Simulation summary

RPBE ΔSCF on r²SCAN+rVV10 geometries run on clean (100) surface of TiN, surface N atom (bonded to 5 Ti, and to Si of the adsorbate; 0.1 Å above the adsorbate-free surface's top heavy atom) beside intact adsorbed SiF2, adsorbed at an areal density of 0.86/nm² (remark: its lab check passed, but had no case like this) finished: N 1s BE (vs. EF, one-point calibration to experiment) = 397.25 eV, N 1s core-level shift with respect to the substrate line = 0.03 eV
B3LYP-D4/C-PCM run on third transition state in the aqueous cleavage of the Ge-O bond of Ge(OH)F2-OSiH3 (a cluster model of SiGe's oxide) by H3PO4, 3 further explicit waters, etchant at 1 mol/L, associative path; at this point: H transfer finished: distance between the central Ge and the leaving O = 1.938 angstrom, unsigned wavenumber of the imaginary mode = 357 cm⁻¹
ωB97X-D3(BJ) run on gas-phase oxidative addition Rh(EtCp)(CO) + CH3CH2I → Rh(C2H5)(EtCp)I(CO) finished: ΔS of reaction at 1 bar and 298 K = -194.9 J/(mol K), zero-point vibrational energy contribution to the heat of reaction = 8.5 kJ/mol
HSE06 band edges on the r²SCAN+rVV10 line-up run on short-circuited Pt(111)/wurtzite AlN(0001)/Pt(111) capacitor, 8 cation planes thick, fcc Pt strained to fit the film, abrupt single-domain model, with 2/3 N added for each outermost cation at its top interface, polarized away from the top interface (remark: this method missed its lab check; an electrode reconstructed) finished: electron SBH at the interface on the tail side of the polarization vector = 3.84 eV, EC − EF at the interface that the polarisation points towards = 3.59 eV, hole injection barrier at the electrode from which the polarization points away = 1.82 eV, hole Schottky barrier height with polarization pointing toward the interface = 2.07 eV
ωB97M-V//ωB97X-D3(BJ) run on ligand redistribution RuH3(O)F(g) + SiH4(g) → RuH4(O)(g) + SiH3F(g) (remark: not checked against measurements; a species has a lower, rearranged form) finished: enthalpy of reaction at 298 K = -143.9 kJ/mol, Gibbs free energy of reaction at 100 °C and 1 bar = -143.9 kJ/mol, Gibbs free energy of reaction at 200 °C and 1 bar = -143.8 kJ/mol, Gibbs free energy of reaction at 300 °C and 1 bar = -143.7 kJ/mol, Gibbs free energy of reaction at 400 °C and 1 bar = -143.6 kJ/mol
HSE run on C on Si's site near the interface of nitrided SiO2 on the polar faces of 4H-SiC, 0.7 Å inside 4H-SiC at interface 1 with nitrided SiO2 (Si face, (0001)) (remark: one site in one model; this method missed its lab check) finished: (+1/0) charge transition level above the VBM of 4H-SiC = 0.36 eV, (0/-2) charge transition level above the VBM of 4H-SiC = 3.12 eV
r²SCAN run on Zr at the Σ11 (113)[1-10] symmetric tilt grain boundary in bcc Mo, one segregated atom for every 0.99 nm² of boundary (remark: this method missed its lab check) finished: solute binding energy at the most stable site relative to a substitutional site in bulk Mo, negative if bound = -1.62 eV
HSE06-D3(BJ)//r²SCAN+rVV10 run on Ge(111), with one H on each top Ge atom, etch step (*Ge)3GeCl + H2O(g) → (*Ge)2GeCl(OH) + *GeH (H2O breaking the Ge-Ge back bond), 1.25 nm² cell (remark: r2SCAN+rVV10 missed its lab check on barriers) finished: barrier height measured from the adsorbed state = 2.36 eV, energy of the TS referenced to the separated reactants = 2.14 eV, Ea,rev = 1.20 eV
RPBE//rev-vdW-DF2 run on reaction N2H4* → 2 NH2* on Ru(0001) precovered with 1.3 dmpd per nm², 1.59 nm² cell, dmpd: 2,4-dimethylpentadienyl finished: activation energy from the adsorbed reactant = 0.26 eV, reverse activation barrier from the separately adsorbed products = 1.96 eV
PBEsol on r²SCAN geometries run on Al2Au (Fm-3m), Mo substituting for Al, rich limits from the elemental reference phases or the onset of spontaneous vacancy formation, neglecting secondary compound phases (remark: not checked against measurements; a moment differs between the k-meshes; may not be converged with the cell's size) finished: defect formation energy of dissolved Mo, Au-rich chemical potentials, bulk Mo reference = 2.05 eV, defect formation energy of dissolved Mo, Al-rich chemical potentials, bulk Mo reference = 2.73 eV
PBE0-D3(BJ) on r²SCAN+rVV10 geometries run on amorphous-phase LaAlO3, reaction La-O + HCl → La-Cl + H-O of one molecule with one La-O bond, 2.6 Å bond (low-product choice), La attacked with 7 O neighbours, leaving O with 4 La neighbours at 97°, 113° and 126° to the bond (remark: a learned potential made the glass) finished: theoretical band gap at Γ of the host cell before the molecule is added = 6.00 eV
HSE run on Si3N4 on the polar faces of Al0.25Ga0.75N, Si atom (bonded to 3 N at 1.76 to 1.86 Å and 1 Si at 2.48 Å; 1.8 Å from the defect's centre; 4.7 Å into the amorphous Si3N4 from the interface at the metal face (0001) of Al0.25Ga0.75N) at an N vacancy (charge -1; 5.3 Å into the amorphous Si3N4 from the interface at the N face (000-1) of Al0.25Ga0.75N) in a stack (remark: one small model of the interface) finished: net charge on Si from ground-state IAO population analysis = 0.86 e